Computed values

Within rev-vdW-DF2, the decomposition of surface-bound CCHCHCHCHC to surface-bound CCHCHCCHC and hydrogen adatom on Ru(0001) is found to have a d(C–H) at the transition state for the bond being cleaved of 1.56 Å, a magnitude of the TS imaginary frequency with the slab atoms held fixed of 841 cm^-1, a Bader charge on the adsorbate in the transition state (net) of -1.29 e and a zero-point energy correction to the forward activation energy of -0.18 eV.